We ran r²SCAN on Fe4YSi2 (Pnnm) and found that its largest atomic moment is 2.58 μB, its magnetisation is 1.07 T, its size of the spin polarisation at Fermi level is 24 % and its lead of parallel spins over the best other order is 7 meV per magnetic atom.

When TcUK2O6 (Fm-3m) is calculated with r²SCAN+U, the largest atomic moment is 1.58 μB, the magnetisation is 0.00 T and the lead of parallel spins over the best other order is -46 meV per magnetic atom.

We ran r²SCAN on V2SiO4 (Fd-3m) and found that its largest atomic moment is 2.05 μB, its magnetisation is 0.00 T and its lead of parallel spins over the best other order is -448 meV per magnetic atom.

We ran r²SCAN+U on FeBeF5 (Cmc21) and found that its largest atomic moment is 4.10 μB, its magnetisation is 0.00 T and its lead of parallel spins over the best other order is -57 meV per magnetic atom.

When Mg2VReO6 (R3) is calculated with r²SCAN, the largest atomic moment is 1.14 μB, the magnetisation is 0.00 T and the lead of parallel spins over the best other order is -16 meV per magnetic atom.

When YbAu2 (I4/mmm) is calculated with r²SCAN, the largest atomic moment is 0.29 μB, the magnetisation is 0.00 T and the size of the spin polarisation at Fermi level is 0.0 %.

When Pd3MnO4 (Pm-3n) is calculated with r²SCAN+U, the largest atomic moment is 4.51 μB, the magnetisation is 0.00 T, the size of the spin polarisation at Fermi level is 0.0 % and the lead of parallel spins over the best other order is -15 meV per magnetic atom.

When OsNaRb2O6 (Fmm2) is calculated with r²SCAN, the largest atomic moment is 0.80 μB, the magnetisation is 0.08 T and the lead of parallel spins over the best other order is 0.0 meV per magnetic atom.

We ran r²SCAN+U on SrFe2O6 (P-31m) and found that its largest atomic moment is 2.64 μB, its magnetisation is 0.00 T and its lead of parallel spins over the best other order is -89 meV per magnetic atom.

When TcCrI7 (P42/m) is calculated with r²SCAN+rVV10, the largest atomic moment is 3.06 μB, the magnetisation is 0.00 T and the lead of parallel spins over the best other order is -63 meV per magnetic atom.

In experiments on MnF2 (rutile, P42/mnm), the ordered moment is 5 μB (for Mn). We ran r²SCAN+U on MnF2 (I4/m) and found that its largest atomic moment is 4.25 μB, its magnetisation is 0.00 T and its lead of parallel spins over the best other order is -9 meV per magnetic atom.

We ran r²SCAN on Ru3Na6O10 (C2) (remark: the magnetic order is undecided) and found that its largest atomic moment is 1.43 μB, its magnetisation is 0.00 T and its lead of parallel spins over the best other order is -80 meV per magnetic atom.

When RuBiSrO6 (P-31m) is calculated with r²SCAN, the largest atomic moment is 1.41 μB, the magnetisation is 0.00 T and the lead of parallel spins over the best other order is -270 meV per magnetic atom.

When Rh6RuCr2W (Amm2) is calculated with r²SCAN, the largest atomic moment is 2.62 μB, the magnetisation is 0.00 T, the size of the spin polarisation at Fermi level is 0.0 % and the lead of parallel spins over the best other order is -143.9 meV per magnetic atom.

We ran r²SCAN on Sn2PdEu (Cmcm) and found that its largest atomic moment is 6.83 μB, its magnetisation is 0.85 T, its size of the spin polarisation at Fermi level is 30 % and its lead of parallel spins over the best other order is 0.0 meV per magnetic atom.

We ran r²SCAN on RuSr2TlO6 (C2/m) and found that its largest atomic moment is 1.59 μB, its magnetisation is 0.00 T and its lead of parallel spins over the best other order is -12 meV per magnetic atom.

When AuRh3Mn4 (I4/mmm) is calculated with r²SCAN, the largest atomic moment is 3.92 μB, the magnetisation is 0.00 T, the size of the spin polarisation at Fermi level is 0.0 % and the lead of parallel spins over the best other order is -56 meV per magnetic atom.

When OsCsO3 (P-6m2) is calculated with r²SCAN, the largest atomic moment is 0.77 μB, the magnetisation is 0.00 T and the lead of parallel spins over the best other order is -93 meV per magnetic atom.

We ran r²SCAN+U+rVV10 on CoCrI4 (P21212) and found that its largest atomic moment is 3.72 μB, its magnetisation is 0.00 T and its lead of parallel spins over the best other order is -31.4 meV per magnetic atom.

When Zn2Ni15Lu2 (R-3m) is calculated with r²SCAN, the largest atomic moment is 0.46 μB, the magnetisation is 0.28 T, the size of the spin polarisation at Fermi level is 55 % and the lead of parallel spins over the best other order is 23 meV per magnetic atom.

When NiFe2P (I-4) is calculated with PBE, the largest atomic moment is 2.23 μB, the magnetisation is 1.00 T, the size of the spin polarisation at Fermi level is 31 % and the lead of parallel spins over the best other order is 41.6 meV per magnetic atom.

When CuBrCl5 (P-1) is calculated with PBE, the largest atomic moment is 0.43 μB, the magnetisation is 0.00 T and the lead of parallel spins over the best other order is -3 meV per magnetic atom.

When Yb2Ni7 (R-3m) is calculated with r²SCAN (remark: the magnetic order is undecided), the largest atomic moment is 0.55 μB, the magnetisation is 0.31 T, the size of the spin polarisation at Fermi level is 75 % and the lead of parallel spins over the best other order is 0.0 meV per magnetic atom.

When Tl4Cu2Fe4O9 (Cm) is calculated with r²SCAN, the largest atomic moment is 3.51 μB, the magnetisation is 0.00 T and the lead of parallel spins over the best other order is -384 meV per magnetic atom.

When U2Ca4O9 (P-3c1) is calculated with r²SCAN, the largest atomic moment is 0.86 μB, the magnetisation is 0.00 T and the lead of parallel spins over the best other order is -4 meV per magnetic atom.

We ran r²SCAN on ZnFeSb (F-43m) and found that its largest atomic moment is 2.52 μB, its magnetisation is 0.00 T, its size of the spin polarisation at Fermi level is 0.0 % and its lead of parallel spins over the best other order is -67.6 meV per magnetic atom.

When Mn7O12 (C2/m) is calculated with PBE, the largest atomic moment is 3.52 μB, the magnetisation is 0.28 T and the lead of parallel spins over the best other order is -123 meV per magnetic atom.

As measured, Mn2CoO4 (spinel) has a saturation moment per atom of 0.014 μB (4 K). When Mn2CoO4 (I41/amd) is calculated with PBE, the largest atomic moment is 3.23 μB, the magnetisation is 0.78 T, the size of the spin polarisation at Fermi level is 89 % and the lead of parallel spins over the best other order is -202 meV per magnetic atom.

When MnTiB4 (P6/mmm) is calculated with r²SCAN, the largest atomic moment is 2.81 μB, the magnetisation is 0.00 T, the size of the spin polarisation at Fermi level is 0.0 % and the lead of parallel spins over the best other order is -14 meV per magnetic atom.

When CeOs2B2 (Fddd) is calculated with r²SCAN, the largest atomic moment is 0.54 μB, the magnetisation is 0.07 T, the size of the spin polarisation at Fermi level is 62 % and the lead of parallel spins over the best other order is 2 meV per magnetic atom.

When MnK2As (P4/nmm) is calculated with r²SCAN, the largest atomic moment is 4.02 μB, the magnetisation is 0.00 T, the size of the spin polarisation at Fermi level is 0.0 % and the lead of parallel spins over the best other order is -309 meV per magnetic atom.

When Os3C4O4I8 (P-1) is calculated with r²SCAN+rVV10, the largest atomic moment is 1.17 μB, the magnetisation is 0.00 T and the lead of parallel spins over the best other order is -7 meV per magnetic atom.